Calculated properties

upward diffusion of subsurface carbon at the Ni/Si-terminated (010) facet of NiSi, lattice parameters ordered b < a < c, 1.7 atoms nm⁻² C, C moving from its lowest-energy site at 0–2.15 Å depth up to its lowest-energy site on the surface; rev-vdW-DF2 (remark: not checked against measurements; a host atom moved far off its site; the saddle leads to a state with a displaced host atom); overall barrier (without zero-point energy) 0.67 eV; zero-point correction to the barrier -0.01 eV; rate prefactor (300 °C) 5.2e+12 s⁻¹
hydrogen transfer to the surface (Si₃H₈* → SiH₃SiH₂SiH₂* + H*) on Si-terminated C54-TiSi₂(111) with an initial F adatom density of 15.4 nm⁻², lateral cell area: 1.36 nm²; RPBE//rev-vdW-DF2 (remark: the layer has a lower arrangement that the search missed; the surface itself rearranges; counts from the reactant's rearranged layer; may include a further rebuilding of the surface; it binds differently on the clean surface); energy of the transition state less that on the clean surface, both relative to the gas 1.87 eV
Σ3 (22-1)/(001)[1-10] asymmetric tilt grain boundary in fcc Cu, extension normal to the interface at 0 K, in-plane cell vectors frozen, 42-site bicrystal, minimum width 2.5 Å, interfaces 13 Å apart, 450 eV kinetic energy cutoff, strain relative to the solute-free bicrystal length, tensile stress positive; RPBE; normal stress (at 0% strain) -0.6 GPa; normal stress (at 3% strain) 2.9 GPa; normal stress (at 6% strain) 6.3 GPa; normal stress (at 9% strain) 9.5 GPa; normal stress (at 12% strain) 12.0 GPa; normal stress (at 15% strain) 14.2 GPa
V_Ga near the interface of pseudomorphic Al₀.₅Ga₀.₅N on GaN(0001), Ga-polar (0001) GaN/Al₀.₅Ga₀.₅N interface 1, 3.6 Å deep in GaN, 4 N neighbours, EF = E_VBM(GaN), referenced to α-Ga; HISS (remark: one site in one model; a broken-symmetry spin state; a hybrid's energy for a metal is a doubtful reference; not checked against measurements); formation energy (charge +1) 6.69 eV
SiH2CH3 adsorbed on Si-terminated tetragonal WSi2(112) precovered with 16.9 F per nm², 1.24 nm² cell; rev-vdW-DF2 (remark: the surface itself rearranges; the layer rearranges into a lower form than its reference; the layer has a lower arrangement that the search missed; may include a further rebuilding of the surface); net Bader charge on the adsorbate 0.39 e; work function change on adsorption -0.47 eV; highest harmonic wavenumber of the adsorbate 3065 cm-1
CsCl-type NiAl Σ75 (3 4̄ 0)/(2 1̄1 10) asymmetric grain boundary (θ = 52.2°) with O solute atoms, lowest configuration found in the search, areal density 1.63 solute atoms/nm²; r2SCAN meta-GGA (remark: not checked against measurements; the solute changed the boundary's structure; counted from an added atom in the bulk, though it's lower there on a host's site; a lower structure may exist; may depend on the cell's size); segregation energy from an interstitial site in bulk NiAl (negative if bound) (mean per solute atom) -2.76 eV
HfS2 (P-3m1) with Ta on 2.08% of the Hf sites (3.1×10²⁰ cm⁻³), bulk layered crystal, periodic array of neutral dopants, at the undoped r2SCAN+rVV10 lattice, no spin-orbit coupling; TASK on r²SCAN+rVV10 geometries (remark: not checked against measurements); mean energy of the majority-spin Ta d level in the conduction band (above the valence band edge) 2.00 eV; bottom of the majority-spin Ta d level in the conduction band (above the valence band edge) 1.83 eV; top of the majority-spin Ta d level in the conduction band (above the valence band edge) 2.07 eV; filling of the majority-spin Ta d level in the conduction band 0.0 %; share on Ta of the majority-spin Ta d level in the conduction band 39 %
Si2H6 adsorbed on Co/Si-terminated CoSi(100) precovered with 1.3 iPr-amd per nm², 1.56 nm² cell, iPr-amd: N,N'-diisopropylacetamidinate; rev-vdW-DF2 (remark: it may split as it lands); net Bader charge on the adsorbate -0.18 e; work function change on adsorption 0.22 eV; highest harmonic wavenumber of the adsorbate 2061 cm-1